First-principles data

Within PBEsol, hexagonal YZr3(0001) surface [P6_3/mmc, No. 194] (5.2 Å slab) is found to have an E_vac − EF of 3.58 eV.
orthorhombic La3Ir(1 0 0) surface [Pnma, No. 62] (11.0 Å slab) was studied in r²SCAN+D3(BJ), where its surface energy per unit area equals 1.18 J m⁻².
Within HSE12s, In substituting for Sn in PdNi2Sn [P4/mmm] (12.5% In) is found to have a density of electronic states g(E) within roughly 0.4 eV on either side of the Fermi level of 0.473 states/eV per atom.
Within MACE-MPA-0 (machine-learned potential), tetragonal Ir2ZnGa(1 1 0) surface [P4/mmm, No. 123] (8.5 Å slab) is found to have a surface energy per unit area of 1.75 J m⁻².
monoclinic Sr2V2O7 [C2/m, No. 12] was studied in PBEsol, where its orientationally averaged effective hole mass (harmonic average) equals 2.819 m_e, its shear modulus (VRH average) equals 23.64 GPa, its E_Hill equals 63.17 GPa, its Voigt-Reuss-Hill Poisson ratio ν_VRH equals 0.336 and its polycrystalline longitudinal elastic wave velocity vl equals 5.144 km/s.
Experiment gives ZnS0.5Te0.5 (alloy) a band gap of 2.36 eV. trigonal Zn2STe [P3m1, No. 156] was studied in DD-r²SCANH, where its computed largest gap near EF equals 1.619 eV and its computed energy gap between occupied and unoccupied states equals 1.619 eV.
A thin (110)-oriented layer of CoV (thickness t ≈ 10 Å) was studied in PBEsol, where its magnetization M equals 0.60 μB/atom.
Within HSEsol, the (110) surface of BaPdS2 [Cmcm] (5.7 Å film) is found to have a computed lowest direct band-gap energy E_dir of 1.932 eV.
The (110) surface of TiTa2C2 [C2/c] (4.4 Å film) was studied in PBEsol, where its E_vac − EF equals 3.43 eV.
tetragonal MnN [I4/m, No. 87] was studied in PBEsol, where its V/N equals 10.3 Å3/atom.
In the lab, undoped LuVO4 (I41/amd) shows a band gap of 3.8 eV (single crystal). The Ti_Lu defect in scheelite LuVO4 (1/4 substitution) was studied in WC, where its computed largest gap near EF equals 1.985 eV and its computed energy gap between occupied and unoccupied states equals 0.000 eV.
hexagonal ZrRuAl(10-10) surface [P-62m, No. 189] (14.7 Å slab) was studied in r²SCAN+SOC, where its E_vac − EF equals 3.89 eV.
rhombohedral Ti6V7 [R-3m, No. 166] was studied in r2SCAN, where its density of electronic states g(E) within roughly 0.4 eV on either side of the Fermi level equals 1.810 states/eV per atom.
Neutral antisite Rh on the U sublattice (next to 12 Si) in RhSi3U2 [P6/mmm] (calculated in a cell of 36 atoms) was studied in HSE12, where its density of electronic states g(E) within roughly 0.4 eV on either side of the Fermi level equals 0.415 states/eV per atom, its DOS spin polarization near EF equals 4.73 %, its net μ_spin per cell equals 23.89 Bohr magnetons and its maximum site-projected spin moment equals 2.157 Bohr magnetons.
Within PET-OMat-S (machine-learned potential), In4GeSb2S [Fmm2] is found to have a V/N of 32.9 Å3/atom.
B substituting for Zn in CdHg2ZnS4 [I-42m] (1 in 4) was studied in PBEsol, where its substitutional energy equals 2.03 eV.
Within r2SCAN, the Zr_La defect in orthorhombic La2Cu2O5 [Pbam, No. 55] (1/8 substitution) is found to have a lattice parameter a of 5.490 Å, a lattice constant b of 10.55 Å, a c lattice constant of 3.844 Å, an average bond length at the dopant site (10 nearest neighbors) of 2.538 Å and a volume change per atom of 0.088 %.
The K_Na defect in trigonal NaHf2N3 [P-3m1, No. 164] (1/4 substitution) was studied in PET-OMAD-S (machine-learned potential), where its substitutional energy equals 0.59 eV.
tetragonal Y5RhAu4(1 1 0) surface [P4/mmm, No. 123] (10.0 Å slab) was studied in PBEsol, where its E_vac − EF equals 3.37 eV.
hexagonal La3Rh2AgIn3 [P-62m, No. 189] was studied in HSE06, where its computed bandgap energy equals 0.00 eV.
Within MACE-MPA-0 (machine-learned potential), tetragonal V2Mn3Al(1 1 0) surface [P4/mmm, No. 123] (8.1 Å slab) is found to have a surface energy per unit area of 2.32 J m⁻².
The Cr_Ni defect in cubic Ni [Fm-3m, No. 225] (1/27 substitution) was studied in HSE12s (remark: doubtful: the cells may be in different spin or electronic states, so their differences needn't come from the stated change), where its density of electronic states g(E) within roughly 0.4 eV on either side of the Fermi level equals 0.233 states/eV per atom, its DOS spin polarization near EF equals -27.50 %, its net μ_spin per cell equals 27.49 Bohr magnetons and its maximum site-projected spin moment equals 3.325 Bohr magnetons.
Within r²SCAN+SOC, tetragonal MgSc5Pt4(1 1 0) surface [P4/mmm, No. 123] (9.4 Å slab) (remark: doubtful: it includes the strain energy of another functional's geometry) is found to have a surface energy per unit area of 1.23 J m⁻².
The V_Sb⁰ defect (8-fold site) in tetragonal Zr3Pt4Sb4 [I-42m, No. 121] (supercell size: 33 atoms) was studied in r²SCAN+D3(BJ) (remark: doubtful: the moment doesn't fit the electron count, so bands are partly filled on this k-mesh), where its net μ_spin per cell equals 0.630 Bohr magnetons and its maximum site-projected spin moment equals 0.065 Bohr magnetons.
Within r2SCAN, the (101) surface of TiHg [P4/mmm] (14.4 Å film) is found to have a surface energy per unit area of 1.33 J m⁻².
Within HSE06, triclinic CdHg5SeTe5 [P1, No. 1] is found to have a computed energy gap between occupied and unoccupied states of 0.000 eV.
triclinic Sb2Te2SeS [P-1, No. 2] was studied in SOGGA, where its V/N equals 27.6 Å3/atom.
tetragonal Mg2CoIrSn2 [P-4m2, No. 115] was studied in r2SCAN, where its K0 equals 88 GPa.
Within HSE06, monoclinic BaNi3P2(1 0 0) surface [C2/m, No. 12] (19.8 Å slab) is found to have an E_vac − EF of 3.26 eV.
Within HSE06, the Hf_Ti defect in cubic Ti6Al2N [Fm-3m, No. 225] (1/24 substitution) (remark: doubtful: the cells may differ in a second way, such as a distortion that only some of them made, so their differences needn't come from the stated change) is found to have a density of electronic states g(E) within roughly 0.4 eV on either side of the Fermi level of 0.638 states/eV per atom.
Within MN15-L, tetragonal Pt2PdCu3 [P4/mmm, No. 123] is found to have a computed bandgap energy of 0.00 eV.
Au6Ag5Cu [Immm] was studied in LDA, where its computed bandgap energy equals 0.00 eV.